{"compound": "ThB6", "space_group": "Pm-3m, #221", "method": "r²SCAN", "magnetization M [μ_B/atom]": 0.00}
{"compound": "SnCdSeBr2", "space_group": "Cmcm, #63", "method": "r²SCAN", "magnetization M [μ_B/atom]": 0.00}
{"compound": "VO5P", "space_group": "P4/n, #85", "method": "r2SCAN+rVV10", "magnetization M [μ_B/atom]": 0.00}
{"compound": "TaCaLi3O5", "space_group": "Cm, #8", "method": "r²SCAN", "magnetization M [μ_B/atom]": 0.00}
{"compound": "AlCu4Zr", "space_group": "F-43m, #216", "method": "GGA-PBE", "magnetization M [μ_B/atom]": 0.00}
{"compound": "Li2BeCl4", "space_group": "I-4", "method": "r²SCAN", "magnetization M [μ_B/atom]": 0.00}
{"compound": "LaLiF4", "space_group": "Amm2, #38", "method": "r²SCAN", "magnetization M [μ_B/atom]": 0.00}
{"compound": "UTl6O12", "space_group": "R-3, #148", "method": "r²SCAN", "magnetization M [μ_B/atom]": 0.00}